At the rigid-ion Morse (force field) level, cubic Al4 Mg1 O8 Zn1 [F-43m] (-3% uniaxial strain along [001], other dimensions held) shows an energy relative to the unstrained cell of 7.599 meV/atom and a uniaxial stress, positive in tension of -8.778 GPa.
According to DFT (PBEsol), a 2D sheet of Bi1 Ge1 Sb1 Te4 (+2% biaxial strain in its plane) has an energy relative to the unstrained cell of 5.697 meV/atom and a mean in-plane stress, positive in tension of 2.052 N/m.